HSE06 predicts that ZrMgBa2S5 in Cmc21 has a calculated band gap of 1.97 eV.
r²SCAN predicts that Ca2NiAu3Ga4 in P-4m2 has a spectral reflectance R(λ) at 450 nm of 61 %, a spectral reflectance R(λ) at 550 nm of 64 %, a spectral reflectance R(λ) at 633 nm of 67 % and a spectral reflectance R(λ) at 650 nm of 67 %.